First-principles data

We ran one-shot HSE06 on r²SCAN+rVV10 orbitals and geometries on a free-standing (101) film of 6 cation layers cut from polar orthorhombic (Pmn21) HfO2 (indexed on a 3.4 × 5.1 × 3.8 Å cell, with 1 × (OH⁻ added on the positive face and H⁺ added on the negative face) per 26 Å² cell, faces named by its polarization as cut) (remark: not checked against measurements; the film left that phase as it relaxed, and what it became depends on the search) and found that its surface excess energy per unit area relative to the parent crystal and gaseous H2O at 0 K, averaged over both sides is 1.262 J/m² and its relative energy ΔE taking the bulk m-phase (P21/c) and isolated H2O at 0 K as zero is 479.4 meV per cation.
When an unsupported 7-cation-layer ZrO2 (011) slab cleaved from the centrosymmetric orthorhombic Pbcn phase (indices in the a, b, c = 5.0, 5.6, 5.2 Å setting, adsorbate-free) is calculated with r²SCAN+rVV10 (remark: not checked against measurements; the Pbcn crystal isn't quite a minimum; the film left that phase as it relaxed, and what it became depends on the search), the surface excess energy per unit area relative to the parent crystal, averaged over both sides is 1.802 J/m², the relative energy ΔE referenced to monoclinic P21/c bulk is 760.0 meV per cation and the size of the vacuum-level shift from one face to the other is 0.00 eV.
We ran PBEsol on r²SCAN+rVV10 geometries on a freestanding (001)-oriented Hf0.5Zr0.5O2 thin film 2 cation layers thick, cut from the ferroelectric orthorhombic Pca2_1 phase (2 F in place of one O at a substitution density of 2 per 26 Å² on each surface, polar axis [001], Hf and Zr occupying alternate planes, face polarity assigned from the original cut) (remark: not checked against measurements; the film left that phase as it relaxed, and what it became depends on the search) and found that its excess energy normalised to surface area, averaged over both sides, taking the crystal and free HF and H2O at 0 K as zero is -1.343 J/m², its E_form referenced to monoclinic P21/c bulk and free molecular HF and H2O at 0 K is -1052.2 meV per cation and its E_vac at the face with positive polarisation charge referenced to E_vac at the face with negative polarisation charge is 0.00 eV.
We ran one-shot HSE06 on r²SCAN+rVV10 orbitals and geometries on a free-standing (10-11) film of 3 cation layers cut from hexagonal (P-3m1) La2O3 (indices in the a, b, c = 3.9, 3.9, 6.1 Å setting, adsorbate-free) (remark: not checked against measurements; the film left that phase as it relaxed, and what it became depends on the search) and found that its surface excess energy per unit area relative to the parent crystal, averaged over both sides is 1.053 J/m² and its energy relative to the bulk hexagonal (P-3m1) phase is 599.5 meV per cation.